Calculated properties

| formula | space group | functional | spectral position of the reflectivity minimum [nm] | reflectance at the dip [%] |
|---|---|---|---|---|
| Ce2PS | I41/amd, no. 141 | DFT-r2SCAN | 720 | 18 |